| compound | space group | observed | theory | low-frequency dielectric constant |
|---|---|---|---|---|
| lead difluoride | Fm-3m, cubic | static permittivity 29 (fluorite, single crystal, 298 K) | BLYP | 37.9 |